{"formula": "sellaite (magnesium fluoride)", "case": "Au in an interstitial position (Au_i)", "xc": "DD-RSH-CAM", "distance between Au and its nearest neighbor Mg in the -1 charge state [Å]": 2.50}